Compound, Space group, Case, Functional, Density of electronic states g(E) within roughly 0.4 eV on either side of the Fermi level [states/eV per atom]
TaW₃S₈, Imm2, "neutral point defect Va(W) (site 2 of 2), 24-atom cell", rVV10, 0.251